RuNa2F6 (space group P-31m), Cd_Na, 1 in every 6 substituted by BEEF-vdW (remark: doubtful: it includes the strain energy of another functional's geometry) -> substitutional energy 1.9 eV
Al2Co2RhIrTi2 (space group P-4m2) by BEEF-vdW -> electronic DOS in a window of about ±0.4 eV centered on the Fermi energy 0.506 states/eV per atom, DOS spin polarization near E_F 48.23 %, maximum local spin moment 0.978 μB
(010) Sn2VBaF8 surface (space group P-1), thickness t = 16.5 Å by HSE -> theoretical electronic band gap 2.0 eV
(11-20) InAgAu2Sb surface (space group P3m1), thickness t = 4.3 Å by MS-PBEl (remark: doubtful: it includes the strain energy of another functional's geometry) -> surface energy γ 0.5 J/m2
Na2CsSbSe4 (space group I-42m), neutral Sb_Na, 32-atom supercell, elemental reference states by SevenNet-0 (machine-learned potential) -> defect formation enthalpy ΔH_f 1.5 eV
Ti2FeAl3 (space group P63/mmc) by DFT-LDA -> electronic DOS in a window of about ±0.4 eV centered on the Fermi energy 1.061 states/eV per atom, maximum local spin moment 0.000 μB
FePtCu2 (space group P4mm), (110) surface, 5.7 Å film by r²SCAN -> total magnetic moment per atom 0.9 μB per atom
Pb3SSeTe (space group C2/m) by HSE -> theoretical electronic band gap 0.7 eV
Mo2S3Se (space group Pmc21), two-dimensional (2D) nanosheet, 3-layer stack by r2SCAN+D3(BJ) (remark: doubtful) -> E_vac − E_CBM 5.2 eV
Au5In (space group R32) by SevenNet-l3i5 (machine-learned potential) -> C44 5.29 GPa, largest normal-mode wavenumber at the simulation cell's Brillouin-zone center 118.7 cm⁻¹, polycrystalline Poisson's ratio ν (Hill average) 0.462, isotropic aggregate V_P 2.827 km/s, shear sound speed (polycrystalline) 0.754 km/s, Debye temperature from elastic wave velocities 96.39 K
ZrHfSe10 (space group Amm2) by DFT-LDA -> theoretical electronic band gap 0.0 eV
MoWZrS6 (space group Cm), two-dimensional (2D) nanosheet, 2-layer stack by rMS-RPBEl -> E_vac − E_CBM 5.6 eV
ZnAgPS4 (space group I-4) by PET-OMat-S+D3(BJ) (machine-learned potential) -> ΔH_f -0.4 eV atom⁻¹
Fe5Co2Ni (space group I4/mmm), neutral Ni-on-Fe antisite (next to 8 Fe), 32-atom cell by r²SCAN -> electronic DOS in a window of about ±0.4 eV centered on the Fermi energy 0.700 states/eV per atom, DOS spin polarization near E_F -60.52 %, net spin magnetisation per cell 72.68 μB, maximum local spin moment 2.963 μB
BeTe (space group F-43m), Sn substituting for Te, 1 in 27 by r²SCAN -> length of lattice vector a 5.660 Å, average distance from the dopant site to its 4 nearest neighbors 2.510 Å, change in cell volume per atom 0.106 %
Rh4TiZr3 (space group P4/mmm) by r²SCAN -> length of lattice vector a 3.141 Å, cell length c 13.68 Å, density ρ 9.020 g/cm^3, average nearest-neighbour interatomic distance 2.770 Å, shortest interatomic distance 2.666 Å